Computed values

tetragonal Cd1 Ge1 K2 O4(100) surface [I-4, no. 82], slab thickness = 14.7 Å by SevenNet-0 (machine-learned potential) -> surface energy γ 0.5 J/m2
orthorhombic Bi1 Hf4 Ni4 Sb3 [Fmm2, no. 42] by rVV10 (remark: doubtful: the average over energy may be far from the value at the Fermi level itself, and can even change the other way) -> D(E) averaged from about 0.4 eV below to about 0.4 eV above EF 0.635 states/eV per atom